Simulation summary

* Mn$_{2}$Co (I4$_{1}$/amd, No. 141), (0 0 1) slab, 5.2 Å film: MEAM (force field) (remark: not the ground state) surface energy 1.8 J m-2
* IrInO4 (P2/c), (001) surface, 10.6 Å film: SCAN+rVV10 (remark: doubtful: it includes the strain energy of another functional's geometry) surface energy 1.6 J m-2